With PET-MAD-S 1.6 (machine-learned potential), we obtain for monoclinic BaAgBiSe3 (P21/m, No. 11) (remark: without LO-TO splitting) a maximum zone-center phonon frequency (no LO-TO splitting) of 157 cm⁻¹.